Compound & Space group & Case & Method & Calculated largest energy gap near the Fermi level [eV] & Calculated energy of the lowest unoccupied state relative to the highest occupied state [eV] & experiment \\
\hline
MgGeP2 & I-42d & Be substituting for Mg, 1 in 10 & DFT (r2SCAN) & 1.709 & 1.709 & undoped MgGeP2 (sphalerite, F-43m): band gap 2.0 eV \\
chalcopyrite zinc germanium phosphide & I-42d & Pb dopant on a Ge site, 25% Pb-doped & hybrid DFT (HSE06) & 1.426 & 1.426 & undoped ZnGeP2 (chalcopyrite, I-42d): band gap 2.2 eV (298 K) \\